Simulation summary

PET-OMAD-S+D3(BJ) (machine-learned potential) gives ordered AlAs0.4Sb0.6 in #119 ((001) in-plane biaxial strain of +1%) an energy relative to the unstrained cell of 1.326 meV/atom and a mean in-plane stress, positive in tension of 0.820 GPa.
LDA predicts that CsRb2MgBr5 in #71 ((100) in-plane biaxial strain of +1.5%) has an energy relative to the unstrained cell of 2.207 meV/atom and a mean in-plane stress, positive in tension of 0.658 GPa.
PBEsol predicts that InGaBP3 in #156 ([0001] axis strained by -3%, remaining dimensions unchanged) has an energy relative to the unstrained cell of 12.17 meV/atom and a uniaxial stress, positive in tension of -6.973 GPa.
PET-OMat-S (machine-learned potential) gives Al5P2AsSb2 in #160 ((0001) in-plane biaxial strain of -3%) an energy relative to the unstrained cell of 18.44 meV/atom and a mean in-plane stress, positive in tension of -4.094 GPa.
MACE-MPA-0 (machine-learned potential) gives ε-Ag3Sn in #59 ((001) in-plane biaxial strain of -1%) an energy relative to the unstrained cell of 0.940 meV/atom and a mean in-plane stress, positive in tension of -0.784 GPa.
PET-MAD-S 1.6 (machine-learned potential) gives W in Im-3m (+2.25% uniaxial strain along [110]) an energy relative to the unstrained cell of 7.473 meV/atom and a uniaxial stress, positive in tension of 6.779 GPa.
PET-OMAD-S (machine-learned potential) gives Ga3AlSb4 in Amm2 (+1.2% uniaxial strain along [001]) an energy relative to the unstrained cell of 0.648 meV/atom and a uniaxial stress, positive in tension of 0.597 GPa.
MACE-MPA-0 (machine-learned potential) predicts that WMoSiGe3 in #8 (-0.5% [100] uniaxial strain) has an energy relative to the unstrained cell of 0.383 meV/atom and a uniaxial stress, positive in tension of -1.650 GPa.
r2SCAN+D3(BJ)-ATM predicts that CoSb2-type IrN2 ((010) in-plane biaxial strain of -1.2%) has an energy relative to the unstrained cell of 8.043 meV/atom and a mean in-plane stress, positive in tension of -12.08 GPa.
PBEsol gives Ga4BAs5 in #119 (-2% [100] uniaxial strain) an energy relative to the unstrained cell of 3.431 meV/atom and a uniaxial stress, positive in tension of -2.699 GPa.
LDA predicts that Mg3Cd3Se2Te4 in #156 ((0001) in-plane biaxial strain of +0.5%) has an energy relative to the unstrained cell of 0.378 meV/atom and a mean in-plane stress, positive in tension of 0.376 GPa.
PBEsol predicts that anatase TiO2 in #141 (+0.75% [100] uniaxial strain) has an energy relative to the unstrained cell of 0.443 meV/atom and a uniaxial stress, positive in tension of 1.754 GPa.
rSCAN predicts that rocksalt PbSe in #225 (-2.4% [111] uniaxial strain) has an energy relative to the unstrained cell of 2.594 meV/atom and a uniaxial stress, positive in tension of -1.142 GPa.
PET-OMat-S (machine-learned potential) predicts that HgGa4Sb4Te in #160 (+1% [11-20] uniaxial strain) has an energy relative to the unstrained cell of 0.520 meV/atom and a uniaxial stress, positive in tension of 0.556 GPa.
PBEsol gives CdHgZn2S4 in R3m (-4.5% uniaxial strain along [11-20]) an energy relative to the unstrained cell of 9.132 meV/atom and a uniaxial stress, positive in tension of -2.968 GPa.
rigid-ion Morse (force field) predicts that MgGeO3 ilmenite (+0.5% [0001] uniaxial strain) has an energy relative to the unstrained cell of 0.211 meV/atom and a uniaxial stress, positive in tension of 1.357 GPa.